Calculated properties

The N–F complex (N_{O}–F_{O}) in ferroelectric orthorhombic HfO₂ (charge -1, spin 1/2, on the O site with 3 Hf at a mean 2.10 Å and the O site with 4 Hf at a mean 2.18 Å, about C1 symmetry, nucleus: Hf with 7 O at 2.04 to 2.24 Å, 3.37 Å from the atom with the most spin) was studied in HSE06 (remark: hardly checked against measurements for such a metal; this charge is never the stable one; the electron may be partly the host's own; the orbital term is left out, and may be large; the isotropic part lacks core polarization), where its isotropic ¹⁷⁷Hf hyperfine coupling a equals 32.5 MHz and its axial ¹⁷⁷Hf hyperfine coupling b (A∥ = a + 2b) equals -0.93 MHz.
Within r2SCAN+rVV10, a loss peak (mostly the bend of CH bonded to two C and Hf) in the infrared difference spectrum (after less before, reacting groups only, field normal to the surface, 20 cm-1 line width) of the step O-Hf(C5H5)(OH)2* + H2O → O-Hf(OH)3* + CpH (earlier: HfCp(NMe2)3 binds at O-H and loses NMe2 as HNMe2, then H2O replaces the grafted group's NMe2 with OH, releasing HNMe2 (twice)) on α-cristobalite SiO₂(101) surface with 4.9 single silanol groups per nm² (cell covering 1.6 square nanometres) (remark: not checked against measurements; the product may have lower forms) is found to have an infrared intensity lost (per cell, as that of one line of the same height) of 1.0 km/mol.
Within r2SCAN+rVV10, the reaction Cu(CF3COO)* + H* (on O) → Cu vacancy holding 1 H + Cu(CF3COO)(g) at a top Cu atom (originally bonded to 1 O) on unpassivated Cu₂O(111) surface (simulation cell with a 1.24 nm² cross-section parallel to the surface) (remark: not checked against measurements; its electronic state is in doubt) is found to have a desorption energy of the etch product of 3.96 eV.
antipolar orthorhombic (Pbca) HfO2 with Y on 9.38% of the cation sites and V on 9.38% of the cation sites (stress-free, one quasi-random Hf26Y3V3O64 cell) was studied in r2SCAN (remark: not checked against measurements), where its shortest edge of the pseudocubic cell equals 5.002 Å, its middle edge of the pseudocubic cell equals 5.069 Å and its longest edge of the pseudocubic cell equals 5.226 Å.
Within HISS, S at the O position (S_{O}) in beta-Ga₂O₃ (3-coordinate O site, mean O–Ga bond length 1.91 Å, spin-only moments 0 μB (charge +4) and 1 μB (charge +3), charge +4 in a higher-lying local minimum) (remark: it has rearranged away from the named sites; the same atoms are lower as another defect; a lower electronic state was found; one charge is never the lowest (negative U); from an extrapolated curve; such values missed their lab check) is found to have a relaxation energy (charge +3, from the geometry of charge +4) of 2.87 eV.
A Zn atom (bonded to 4 O at 1.98 to 2.06 Å) in a-InZnO (In:Zn = 1:2) (quenched structure 6, no defects) was studied in LAK on r2SCAN geometries (remark: such values missed their lab check; a learned potential made the glass), where its quadrupole coupling C_Q of ⁶⁷Zn equals 16.2 MHz.
Within DD-r2SCAN, Zn on In's site next to interstitial H in bixbyite In2O3 in Ia-3 (on the In site with 6 O neighbours at a mean 2.19 Å, net spin 1 μB at charge +1 and 0 μB at charge 0, in a metastable form at charge 0) (remark: the carrier changes its orbital on the way; such barriers missed their lab check, and real ones can be far lower) is found to have a classical capture barrier from the configuration-coordinate curves (electron capture at charge +1) of 0.29 eV and a Marcus capture barrier (electron capture at charge +1) of 0.44 eV.
An O atom (bonded to 2 In and 2 Ga; 3.02 Å from the defect) at an O vacancy holding one H (charge +1; as H on metal; the missing O was bonded to 1 In, 2 Ga and 1 Zn; nearest metals Ga at 1.8 Å, In at 2.3 Å, Ga at 2.8 Å, Zn at 2.9 Å and Zn at 3.2 Å) in amorphous InGaZnO_x (In/Ga/Zn molar ratio 1/4/1) was studied in r2SCAN (remark: such values missed their lab check; a learned potential made the glass; the sign means little, as η is near 1), where its quadrupole coupling C_Q of ¹⁷O equals 1.67 MHz and its field-gradient asymmetry η equals 0.95.
Within RPBE//rev-vdW-DF2, the conversion of adsorbed CH₃CH(CH₃)OH to adsorbed CH₃CH(CH₂)OH plus adsorbed hydrogen on Ru(0001) covered beforehand by 1.3 DMBD per nm² (1.59 nm² cell, dmbd: 2,3-dimethylbutadiene) (remark: the reactant is unbound in this method, so this means little) is found to have an activation barrier from the adsorbed reactant of 1.14 eV.
Within ωB97M-V/C-PCM//B3LYP-D4, HF-mediated Si–O bond scission in the SiO₂ model cluster Si(OH)₂F-OSi(OH)₃ in water (2 additional explicit water molecules, 1 M etchant, associative mechanism) (remark: this method missed its lab check) is found to have a Gibbs energy of the reactant complex relative to the separated reactants (25 °C) of 24.2 kJ/mol, a Gibbs energy of the first transition state relative to the separated reactants (Si-F forms and H transfer, 25 °C) of 49.5 kJ/mol, a Gibbs energy of the first intermediate relative to the separated reactants (adduct, 25 °C) of 41.4 kJ/mol, a Gibbs energy of the second transition state relative to the separated reactants (H transfer, 25 °C) of 46.3 kJ/mol, a Gibbs energy of the second intermediate relative to the separated reactants (adduct, 25 °C) of 35.9 kJ/mol and a Gibbs energy of the third transition state relative to the separated reactants (Si-O breaks, 25 °C) of 40.3 kJ/mol.
Within r2SCAN+rVV10, adsorbed magnesocene on an adsorbate-free Mo(110) surface (not dissociated, surface concentration 0.89E14 cm-2) (remark: partly dissociated, with a bond stretched by over 18%) is found to have a largest change in Mg-C bond length on adsorption of 2.513 Å, a largest change in C-C bond length on adsorption of 0.088 Å and a largest change in C-H bond length on adsorption of 0.079 Å.
Within LDA, gadolinium-doped Hf₀.₇₅Zr₀.₂₅O₂, antipolar orthorhombic phase (Pbca), 12.5% of cation sites doped, 3.12% of oxygen sites vacant as compensation (fully relaxed Hf₂₁Zr₇Gd₄O₆₂ supercell, one special quasi-random structure) (remark: not checked against measurements) is found to have a shortest edge of the pseudocubic cell of 5.017 Å, a middle edge of the pseudocubic cell of 5.076 Å and a longest edge of the pseudocubic cell of 5.208 Å.
Within r2SCAN-D4//ωB97X-D3(BJ), the reactant complex of the gas-phase protolysis NiCp2 + CH3SH → Ni(CH3S)Cp + CpH (on the triplet surface) (remark: not checked against measurements) is found to have an enthalpy at 298 K relative to the separated reactants of -9.4 kJ/mol.
The reaction 1/2 I2(g) → I(surface) on I adsorbed on clean InP(110), coverage 10.9 nm⁻² (simulation cell with a 1.47 nm² cross-section parallel to the surface) was studied in HSE06//r2SCAN+rVV10 (remark: r2SCAN+rVV10 missed its lab check on metals; a rebuilt layer, which a real surface needn't reach), where its mean reaction energy (from zero up to this coverage) equals -0.72 eV and its mean reaction energy (from 8.2 per nm² up to this coverage) equals -0.04 eV.
Sr-Ta co-doped m-ZrO₂ (P21/c), 6.25 cat% Sr and 12.5 cat% Ta (fully relaxed Zr₂₆Ta₄Sr₂O₆₄ supercell, one special quasi-random structure) was studied in LDA (remark: not checked against measurements), where its energy relative to the polar Pca21 phase equals -47.0 meV per formula unit.
Within r2SCAN+rVV10, the etch step (*Si)3SiH + NF2(g) → (*Si)3Si• + NHF2(g) (NF2• taking H) on Si(111) with a monolayer of H (one on each outermost Si atom) (computational cell spanning 1.15 nm² in the surface plane) (remark: its k-points omit Γ, so the gap may be too wide) is found to have a lowest unoccupied level of the slab (after the step, with any gaseous product gone, relative to vacuum) of -3.96 eV.
Within optB86b-vdW on r2SCAN geometries, Zn diffusion via vacancies in TiTaN₂ in I4₁/amd (ordered-alloy cell, substitutional defect at N as a complex with a N monovacancy) (remark: the same calculation in r2SCAN missed its lab check; diffusion in real samples may be far faster) is found to have an activation energy of diffusion with equilibrium vacancies (against N2) of 4.54 eV.
Within B3LYP-D4/C-PCM, the fourth transition state in the aqueous cleavage of the Si-N bond of Si(CH3)(NH2)2-NHSiH3 (a cluster model of SiCN) by two HF (3 further explicit waters, etchant at 1 mol/L, its parts already together, associative path; at this point: H transfer) is found to have a Si-N distance (bond to the leaving group) of 1.923 Å and a magnitude of the imaginary frequency of 953 cm-1.
Within r2SCAN, an interstitial Cu atom (Cuᵢ) in α-Al₂O₃ in R3̄c (N↑ − N↓ equivalent to 0 μB at q = +1 and 1 μB at q = 0) (remark: one charge is never the lowest (negative U)) is found to have a mass-weighted displacement ΔQ between the charge states (+1/0) of 4.51 amu^½ Å and a largest displacement of an atom between the charge states (+1/0) of 0.46 Å.
Within HSE06, Ga on Sn's site next to Sb on Sn's site in rutile SnO2 in P42/mnm (charge +1, spin 1/2, about Cs symmetry, nucleus: Sn with 6 O at 2.00 to 2.18 Å, 2.18 Å from the atom with the most spin) (remark: the isotropic part lacks core polarization) is found to have a principal ¹¹⁹Sn hyperfine value (smallest in size) of 105 MHz, a principal ¹¹⁹Sn hyperfine value (middle in size) of 109 MHz and a principal ¹¹⁹Sn hyperfine value (largest in size) of 122 MHz.
Within rev-vdW-DF2, an ordered monolayer of the phosphonic acid C6H2F5O3P (R-PO(OH)2 → RPO3H* + ½ H2, R = pentafluorophenyl) on bare Al(111) substrate (2-molecule cell, 4.15 molecules/nm²) (remark: not checked against measurements; a thicker slab binds a little more weakly) is found to have a reaction energy per molecule (from the uncoated surface and the gas, negative if favourable) of -2.79 eV and a reaction energy per area (from the uncoated surface and the gas, negative if favourable) of -11.6 eV/nm².
Within transition-state theory on r2SCAN+rVV10, the reaction Si-N + HBr → Si-Br + H-N of one molecule with one Si-N bond in vitreous Si₄O₅N₂ (cleavage of one typical 1.73 Å bond between the attacked Si (bonded to 3 O, 1 N) and N (bonded to 3 Si, at 111° and 117° to the cleaved bond)) (remark: not checked against measurements; a learned potential made the glass; the highest of 2 saddles; the attacked bond doesn't fully break; no tunnelling or back reaction) is found to have a log10 of the prefactor in s⁻¹ (including the zero-point term, 25 °C) of 12.8, a log10 of the rate constant in s⁻¹ (once the molecule is beside the bond, 400 °C) of -5.6, a log10 of the rate per bond in s⁻¹ (in equilibrium with the gas at 1 bar, 400 °C) of -9.7, a log10 of the prefactor in s⁻¹ (including the zero-point term, 400 °C) of 12.3, a log10 of the rate constant in s⁻¹ (once the molecule is beside the bond, 900 °C) of 1.9 and a log10 of the rate per bond in s⁻¹ (in equilibrium with the gas at 1 bar, 900 °C) of -3.2.
Within PBEsol on r2SCAN geometries, substitutional Sn on the Ta site in amorphous Ni₅₀Ta₅₀ (averaged over sites) (remark: the same calculation in r2SCAN missed its lab check; a learned potential made the glass; only 2 sites gave a value; sites were chosen for an easy hop of the host's atom) is found to have an activation energy of the vacancy hop relative to Ta's own (barrier difference less binding) of -0.51 eV.
Within r2SCAN, an unsupported (001) film with a thickness of 1.11 nm, made of NiSi in Pnma (16 atomic planes, both sides ending in Si 0.59 Å above the adjacent Ni plane as cut, ordered H overlayer adsorbed on the upper side at 5.9 atoms nm⁻², current in the [100] direction at 300 K) (remark: not checked against measurements) is found to have a ballistic conductance per width (Fermi level shifted by -0.2 eV) of 5.10 G₀/nm, a ballistic conductance per width (Fermi level shifted by -0.1 eV) of 4.96 G₀/nm, a ballistic conductance per width (Fermi level shifted by +0.1 eV) of 6.16 G₀/nm and a ballistic conductance per width (Fermi level shifted by +0.2 eV) of 6.10 G₀/nm.
Within RPBE//rev-vdW-DF2, Al(C2H5)Cp adsorbed on Al/Ru-terminated RuAl(110) (remark: the same calculation in rev-vdW-DF2 missed its lab check; an adsorbate's ring lies on the surface, and has nearly left its metal; some starts fell apart, so it may be short-lived) is found to have a formation energy (against Al(s), CH4(g) and H2(g)) of 6.83 eV.
Within HSE06, Os at the Si position (Os_{Si}) in 4H-SiC in P6₃mc (4H polytype, charge +1, spin 1/2, on the quasi-cubic site of Si, about Cs symmetry, nucleus: Os with 4 C at 1.95 to 1.98 Å, part of the defect and with the most spin) (remark: transition-metal guests' couplings missed their lab check; the orbital term is left out, and may be large; the isotropic part lacks core polarization; in a test radical the isotropic part was over 25% off the all-electron value) is found to have an axial ¹⁸⁹Os hyperfine coupling b (A∥ = a + 2b) of -65.4 MHz.
Within r2SCAN, an additional O atom in a-ZrB₂ (one amorphous cell, bottleneck saddle of the minimum-barrier percolation path, B 1.49 Å, Zr 2.08 Å, Zr 2.11 Å, Zr 2.15 Å nearby, zero-point energy excluded) (remark: not checked against measurements; a most stable site has a host atom moved to another place, and a lower one may have been missed; for H in metallic glasses such barriers are mostly above the measured ones; a learned potential made the glass) is found to have an activation energy of diffusion of 2.93 eV.
The Nb–La complex (Nb_{Zr}–La_{Zr}) in m-ZrO₂ (charge state -1, total spin 1/2, approximate point group C1) was studied in DD-PBE0 on HSE06 geometries, where its net spin on all the La atoms equals 0.00 electrons, its net spin on all the Nb atoms equals 0.74 electrons, its net spin on all the O atoms equals 0.20 electrons and its net spin on all the Zr atoms equals 0.06 electrons.
Within rev-vdW-DF2, the reaction ScI* → Sc* + I* on Sc/Si-terminated ScSi(010) (axes c < a < b) (remark: this method puts whole depositions too far uphill) is found to have a reaction energy (each species adsorbed separately) of 0.36 eV.
Rh(EtCp)(chd) adsorbed on Rh(111) precovered with 7.6 O per nm² (1.57 nm² cell, chd: 1,3-cyclohexadiene) was studied in r2SCAN+rVV10//rev-vdW-DF2 (remark: the same calculation in rev-vdW-DF2 missed its lab check on clean surfaces; the energy of spin polarization is rev-vdW-DF2's; the layer rearranges into a lower form than its reference; includes a transfer of charge that depends on the cell, and is probably overstated; the layer has a lower arrangement that the search missed; the search may have missed a lower arrangement of the layer; the slab's lower magnetic state isn't used; it binds differently on the clean surface), where its change in adsorption energy from the clean surface (positive if weaker) equals 0.50 eV.
one P atom on free-standing monolayer 1H-MoS2 with O in place of one S of the upper face (at the transition state for passing through) was studied in RPBE-D3(0) on r2SCAN+rVV10 geometries (remark: bonds of the sheet break open), where its net spin moment equals 1 μB.
Within HSE06, the N–Li complex (N_{O}–Li_{Mg}) in rocksalt MgO (charge 0, spin 1, about C2v symmetry, nucleus: O with 6 Mg at 2.09 to 2.14 Å, 2.92 Å from the atom with the most spin, mean of 2 alike) is found to have an isotropic ¹⁷O hyperfine coupling a of -4.19 MHz, an axial ¹⁷O hyperfine coupling b (A∥ = a + 2b) of -4.49 MHz, a quadrupole coupling eQVzz/h of ¹⁷O of -1.02 MHz, a field-gradient asymmetry η of 0.54, a net spin on the atom (in its Voronoi cell) of 0.048 electrons and a net s spin on the atom (in its PAW sphere) of 0.001 electrons.